| Crystal | Case | Functional | Remark | s-orbital spin population in the atom's PAW sphere [electrons] | p component of the local spin magnetization in the PAW sphere [electrons] | Spin-up minus spin-down d occupation in the atom's PAW sphere [electrons] |
|---|---|---|---|---|---|---|
| amorphous In-Ga-Zn-O (In:Ga:Zn = 3:1:1) | In atom (neighbours O at 2.14, 2.16, 2.18 and 2.22 Å; nearest metal Zn at 2.96 Å; 2.17 Å from the defect) at an O vacancy (charge +1; the missing O was bonded to 4 In; nearest metals In at 2.1 Å, In at 2.2 Å, In at 2.5 Å, In at 2.6 Å and In at 3.6 Å) | r2SCAN | a learned potential made the glass; the structure isn't a minimum in HSE06; this form is never the stable one in HSE06 | 0.050 | 0.036 | 0.008 |